TPSS gives monoclinic HgTeSe2 (C2/m, No. 12) (remark: doubtful) a mean electron effective mass of 0.24 m_e.
EAM (force field) gives monoclinic Fe5Co3NiPd (Cm, No. 8) a volume of 11.8 Å³/atom.
HSE12s+SOC predicts that the (100) surface of AgSbS (Pnma) (6.2 Å film) has a calculated smallest direct gap of 1.427 eV.
PET-OMAD-S (machine-learned potential) predicts that the (101) tetragonal Y3Ag2In surface (P4/mmm, No. 123) (d_slab = 3.4 Å) has a surface energy of 1.22 J/m2.
r2SCAN+D3(BJ) gives indium on the tin site (In(Sn)) in cubic Ti2NbSn (Fm-3m, No. 225) (substitution level 1/8) a density of states within about 0.4 eV of the Fermi level of 0.731 states/eV per atom.
GGA-PBEsol predicts that Ca2LaAl9 (R-3m) has a density of states within about 0.4 eV of the Fermi level of 0.447 states/eV per atom.
HSE12 predicts that the (100) surface of tetragonal TiSiO4 (titanium orthosilicate) (P-42_1m, No. 113) (d_slab = 10.9 Å) has an electron affinity of 4.99 eV.
rev-vdW-DF2+U gives Ni substituting for Pb (site 1 of 2) in Pb3O4 (Pbam) (1 in 12) a calculated widest gap near the Fermi level of 0.651 eV and a calculated gap between filled and empty levels of 0.651 eV. When undoped Pb3O4 (red lead, P42/mbc) is measured, the band gap is 2.25 eV.
HISS predicts that the (100) orthorhombic RhPd5 surface (Cmmm, No. 65) (d_slab = 7.7 Å) has a work function of 5.20 eV.
r²SCAN gives the (001) triclinic CuCo2As2O8 surface (P-1, No. 2) (d_slab = 18.7 Å) a surface energy of 0.47 J/m2.
HSE03 gives Mg2NiBr6 (C2/m) (remark: doubtful) a hole mass (harmonic mean over directions) of 1.035 m_e.
r²SCAN gives selenium on the sulfur site (Se(S)) (site 3 of 3) in hexagonal La3TiAlS7 (P6_3, No. 173) (substitution level 1/14) a lattice constant a of 10.15 Å, a lattice constant c of 6.329 Å, a mean distance from the doped site to its nearest neighbour of 2.387 Å and a change in volume per atom of 0.658 %.